First-principles data

Task: estimate the PET-MAD-S 1.6 (machine-learned potential) result for TaPtAl in #216.
Answer: Hill shear modulus 66.79 GPa, aggregate Young's modulus Y (VRH) 177.4 GPa, elastic modulus C11 243.9 GPa, elastic modulus C12 136.2 GPa, elastic modulus C44 77.12 GPa and Poisson's ratio (Voigt–Reuss–Hill average) 0.328